Within derived from HSE06 and from a hydrogen-like model (on r²SCAN's band mass), P_{S} in CuGaSTe (space group Cc) is found to have a distance of the dopant's acceptor level from the nearer band edge of 0.04 eV.
Within r2SCAN, TiNb3O4 (space group Pm-3n) is found to have a density of 6.67 g/cm³, an energy above competing phases of 6 meV/atom, a cohesive energy of 6.79 eV/atom and a states at Fermi level of 0.30 per eV per atom.
Ba2O6SbTl (11-1) (space group C2/m) was studied in r2SCAN, where its surface energy equals 1.1 J/m².
Within r2SCAN, InGaO3 (space group Pnma) is found to have a formation energy of -1.9 eV per atom.
Within r2SCAN, BrC2SSc4 (space group R-3m) is found to have a mean surface energy of the equilibrium shape of 0.73 J/m², a share of the equilibrium shape on its main form of face of 49 %, a flatness of the equilibrium shape of 2.5, an elongation of the equilibrium shape of 1, a sphericity of the equilibrium shape of 0.75 and a formation energy of a 5 nm particle of -1.270 eV per atom.
Within r2SCAN, AgBiGa4Ni3Rh2 (space group P4/nmm) is found to have a bulk modulus of 131 GPa.
Co7Li6 (space group P6/m) was studied in r2SCAN, where its largest atomic moment equals 1.98 μB, its magnetisation equals 0.88 T, its size of the spin polarisation at Fermi level equals 39 % and its lead of parallel spins over the best other order equals 10 meV per magnetic atom.
Ba2Ru3Ga8 (space group C2/m) was studied in r2SCAN, where its calculated band gap equals 0.0 eV.
Within HSE06, Y6PtCl10 (space group P-1) is found to have a calculated band gap of 1.1 eV.
Co2Cr3O12 (100) (space group Pbcn) was studied in the study of adsorption in HSE06 (starting from r²SCAN's structures), where its adsorption energy of CO by HSE06 equals -1.12 eV, its adsorption energy of H2O by HSE06 equals -1.28 eV and its adsorption energy of CO less that of H2O by HSE06 equals 0.16 eV.
Fe2Al (space group P-3m1) (elements: metals) was studied in r2SCAN, where its energy of the cheapest swap of two unlike atoms equals 0.67 eV.
Within HSE06, ordered Cd0.5Zn0.5SnN2 (space group Pmn21) is found to have a calculated band gap of 0.9 eV.
BiFe2O5 (space group Pbam) was studied in r²SCAN+U, where its volume equals 12 Å³ per atom.
Ir7Ni2Rh3W4 (space group Pm) (species: O2) was studied in r2SCAN, where its energy given off on taking up O2 equals 5.85 eV per molecule and its mass that the first step takes up as O2 equals 0.9 %.
Bi7Na8O24Sb (0001) (space group R3) was studied in r2SCAN, where its surface energy equals 0.3 J/m².
Within a learned potential, on a structure that the potential relaxed and DFT didn't, As2CaRh (space group P4/nmm) is found to have a volume by a learned potential, on a structure that it relaxed and DFT didn't of 19.58 Å³ per atom, a formation energy by a learned potential, on a structure that it relaxed and DFT didn't of -0.811 eV per atom and an energy above rivals by a learned potential, on a structure that it relaxed and DFT didn't of 95 meV per atom.
Ni2Pd3 (13-1) (space group C2/c) was studied in r2SCAN, where its work function equals 4.7 eV.
FeSi2Ti2 (space group C2/m) was studied in r2SCAN, where its shear modulus equals 99 GPa and its Young's modulus equals 243 GPa.
NiPZn (space group P4/nmm) was studied in r2SCAN, where its shear modulus equals 60 GPa and its Young's modulus equals 158 GPa.
Within r2SCAN, Zr3S4 (space group Cmmm) is found to have a density of 4.84 g/cm³, an energy above competing phases of 54 meV/atom, a cohesive energy of 5.94 eV/atom and a states at Fermi level of 0.48 per eV per atom.
CsRh5IrAl4Te2 (space group Pmmm) was studied in r2SCAN, where its formation energy equals -0.9 eV per atom.
Within r2SCAN, O14Ru3TiTl4 (space group R-3m) is found to have a formation energy of -1.3 eV per atom.
K2ScSbSe4 (space group R-3m) was studied in HSE06, where its calculated band gap equals 1.5 eV.
Within r²SCAN+rVV10, Ca3O6W (11-20) (space group R-3) (remark: from the mean of two faces 0.8 eV apart; about 0.6 eV less on a face of like energy) is found to have a semilocal ionisation energy of 5.55 eV and a semilocal electron affinity of 1.74 eV.
BaAl2C2 (space group I4/mcm) was studied in HSE06, where its calculated band gap equals 1.4 eV.
Within r²SCAN+rVV10, AuI2La (101) (space group C2/m) (remark: perhaps lowered by a distortion) is found to have a surface energy of 0.3 J/m².
Bi2MgO6 (space group P-31m) was studied in HSE06, where its volume equals 17 Å³ per atom.
Ga3Ni4Sb (space group R3) was studied in r²SCAN+rVV10, where its volume equals 13 Å³ per atom.
Within r²SCAN+U, LiNi4O8 (space group C2/m) (remark: the magnetic order is undecided) is found to have a magnetic moment of 0.1 μB per atom.
Within r2SCAN, Cd4NiTi4 (space group I4/mmm) is found to have a magnetic moment of 0.7 μB per atom.
Al31FeO48 (space group P1) was studied in r2SCAN (remark: the magnetic order is undecided), where its magnetic moment equals 0.1 μB per atom.
The (100) surface of Pd17Se15 (space group Pm-3m) was studied in r2SCAN, where its surface energy equals 0.8 J/m².